Simulation summary

* Al<sub>2</sub>O<sub>3</sub> (alumina) (space group No. 14), (001) face, film thickness 5.0 Å: HSE12s (remark: doubtful: it includes the strain energy of another functional's geometry) γ<sub>surf</sub> 0.97 J m⁻² [experiment: Al2O3 (phase not stated): mean surface energy 0.905 J/m² (face)]